Simulation summary

According to r²SCAN, rhombohedral calcium zirconium trioxide (R3c, No. 161) has an elastic constant (C11) of 292 GPa, an elastic constant (C12) of 127 GPa, an elastic constant (C13) of 98.4 GPa, an elastic constant (C33) of 202 GPa, an elastic constant (C44) of 78.1 GPa and an elastic constant (C14) of 3.8 GPa.
At the r²SCAN level, orthorhombic Au1 Ga2 Mg5 (Pbam, No. 55) shows an elastic constant (C11) of 86.9 GPa, an elastic constant (C12) of 35.6 GPa, an elastic constant (C13) of 29.8 GPa, an elastic constant (C22) of 81.6 GPa, an elastic constant (C23) of 45.3 GPa and an elastic constant (C33) of 103 GPa.
At the r²SCAN level, Sc6Ru5Zn (Immm) shows an elastic constant (C11) of 218 GPa, an elastic constant (C12) of 87.5 GPa, an elastic constant (C13) of 108 GPa, an elastic constant (C22) of 230 GPa, an elastic constant (C23) of 92.3 GPa and an elastic constant (C33) of 219 GPa.
At the r²SCAN level, orthorhombic Mg1 O1 Sc3 (Cmmm, No. 65) shows an elastic constant (C44) of 76.3 GPa, an elastic constant (C55) of 76.2 GPa and an elastic constant (C66) of 36.7 GPa.
According to r²SCAN, orthorhombic Ni1 Pd5 Sc6 (Immm, No. 71) has an elastic constant (C44) of 44.8 GPa, an elastic constant (C55) of 36.9 GPa and an elastic constant (C66) of 44.4 GPa.
At the r²SCAN level, monoclinic ordered AgGaSe$_{0.5}$S$_{1.5}$ (C2, No. 5) shows an elastic constant (C46) of -5.9 GPa.
At the r2SCAN+rVV10 level, monoclinic Si1 Ta2 Te4 (P2$_{1}$/c, No. 14) shows an elastic constant (C11) of 154 GPa, an elastic constant (C12) of 40.8 GPa, an elastic constant (C13) of 9.0 GPa, an elastic constant (C22) of 162 GPa, an elastic constant (C23) of 12.8 GPa and an elastic constant (C33) of 36.7 GPa.
At the r2SCAN+rVV10 level, monoclinic Hf1 Se4 Te1 (C2/m, No. 12) shows an elastic constant (C46) of -9.8 GPa.
At the r2SCAN+U level, Sr3CoTi2O9 (P-3m1) shows an elastic constant (C11) of 345 GPa, an elastic constant (C12) of 109 GPa, an elastic constant (C13) of 101 GPa, an elastic constant (C33) of 349 GPa, an elastic constant (C44) of 111 GPa and an elastic constant (C14) of 10.0 GPa.
According to r2SCAN+rVV10, BaAg2SnSe2S2 (C2) has an elastic constant (C11) of 73.1 GPa, an elastic constant (C12) of 24.4 GPa, an elastic constant (C13) of 33.6 GPa, an elastic constant (C22) of 49.5 GPa, an elastic constant (C23) of 26.8 GPa and an elastic constant (C33) of 73.6 GPa.
According to r²SCAN, tetragonal Cr2 Mo3 V7 (I4/mmm, No. 139) has an elastic constant (C11) of 229 GPa, an elastic constant (C12) of 161 GPa, an elastic constant (C13) of 95.3 GPa, an elastic constant (C33) of 287 GPa, an elastic constant (C44) of 40.7 GPa and an elastic constant (C66) of 111 GPa.
According to r²SCAN, monoclinic Al2 As4 Ca3 (C2/c, No. 15) has an elastic constant (C44) of 29.1 GPa, an elastic constant (C55) of 34.2 GPa, an elastic constant (C66) of 38.0 GPa, an elastic constant (C15) of -1.4 GPa, an elastic constant (C25) of -0.9 GPa and an elastic constant (C35) of -9.9 GPa.
At the r²SCAN level, tetragonal Ag1 Mn1 Pd6 (P4/mmm, No. 123) shows an elastic constant (C11) of 196 GPa, an elastic constant (C12) of 144 GPa, an elastic constant (C13) of 140 GPa, an elastic constant (C33) of 199 GPa, an elastic constant (C44) of 70.3 GPa and an elastic constant (C66) of 77.1 GPa.
At the r2SCAN+U+rVV10 level, K2Fe2Cl7 (C2/m) (remark: elastically unstable) shows an elastic constant (C11) of 25.2 GPa, an elastic constant (C12) of 3.6 GPa, an elastic constant (C13) of 10.7 GPa, an elastic constant (C22) of 8.7 GPa, an elastic constant (C23) of 6.8 GPa and an elastic constant (C33) of 17.1 GPa.
At the r²SCAN level, monoclinic dicopper tin trisulfide shows an elastic constant (C11) of 125 GPa, an elastic constant (C12) of 54.2 GPa, an elastic constant (C13) of 47.3 GPa, an elastic constant (C22) of 122 GPa, an elastic constant (C23) of 47.6 GPa and an elastic constant (C33) of 127 GPa.
According to r2SCAN+rVV10, orthorhombic Cd1 Ge1 S4 Sr1 (Ama2, No. 40) has an elastic constant (C11) of 62.6 GPa, an elastic constant (C12) of 21.1 GPa, an elastic constant (C13) of 29.6 GPa, an elastic constant (C22) of 67.9 GPa, an elastic constant (C23) of 25.3 GPa and an elastic constant (C33) of 102 GPa.
According to r²SCAN, WN2 (Fd-3m) has an elastic constant (C11) of 160 GPa, an elastic constant (C12) of 117 GPa and an elastic constant (C44) of 33.7 GPa.
At the r²SCAN level, TbB2C2 (P4/mbm) shows an elastic constant (C11) of 527 GPa, an elastic constant (C12) of 207 GPa, an elastic constant (C13) of 46.8 GPa, an elastic constant (C33) of 237 GPa, an elastic constant (C44) of 99.5 GPa and an elastic constant (C66) of 185 GPa.
According to r²SCAN, YSc2ZrN4 (R3m) has an elastic constant (C11) of 421 GPa, an elastic constant (C12) of 106 GPa, an elastic constant (C13) of 106 GPa, an elastic constant (C33) of 426 GPa, an elastic constant (C44) of 158 GPa and an elastic constant (C14) of 1.8 GPa.
At the r2SCAN+U level, PrFeGe2O7 (P21/c) shows an elastic constant (C44) of 58.2 GPa, an elastic constant (C55) of 55.8 GPa, an elastic constant (C66) of 53.6 GPa, an elastic constant (C15) of 11.6 GPa, an elastic constant (C25) of -1.7 GPa and an elastic constant (C35) of -29.5 GPa.
At the r²SCAN level, orthorhombic Au1 Hf1 N1 Ti1 (Cmcm, No. 63) shows an elastic constant (C11) of 360 GPa, an elastic constant (C12) of 92.7 GPa, an elastic constant (C13) of 136 GPa, an elastic constant (C22) of 276 GPa, an elastic constant (C23) of 179 GPa and an elastic constant (C33) of 325 GPa.
At the r²SCAN level, tetragonal Ga1 P3 Pt7 Sr2 (I-4m2, No. 119) shows an elastic constant (C11) of 210 GPa, an elastic constant (C12) of 120 GPa, an elastic constant (C13) of 129 GPa, an elastic constant (C33) of 227 GPa, an elastic constant (C44) of 70.1 GPa and an elastic constant (C66) of 18.4 GPa.
At the r²SCAN level, Ta5Nb2Pt (C2/m) shows an elastic constant (C44) of 56.3 GPa, an elastic constant (C55) of 80.6 GPa, an elastic constant (C66) of 70.7 GPa, an elastic constant (C15) of 8.5 GPa, an elastic constant (C25) of -8.4 GPa and an elastic constant (C35) of 1.8 GPa.
At the r2SCAN+U level, orthorhombic Mn1 O6 Pd3 (Cmmm, No. 65) shows an elastic constant (C11) of 331 GPa, an elastic constant (C12) of 152 GPa, an elastic constant (C13) of 121 GPa, an elastic constant (C22) of 348 GPa, an elastic constant (C23) of 140 GPa and an elastic constant (C33) of 290 GPa.